{"formula": "BN", "case": "recoiling N atom, hexagonal BN structure, bonded to 3 B, 192-atom cell at 0 K, at r2SCAN+rVV10's lattice, kicked about 3° off [10-10], 57° from pointing at a bonded neighbour, on a line that passes 0.1 Å from the B atom 2.9 Å ahead, one trajectory after a recoil of 32.6 eV", "xc": "HSE06 on r²SCAN geometries", "remark": "not checked against measurements", "energy stored in the relaxed damage [eV]": 10.32}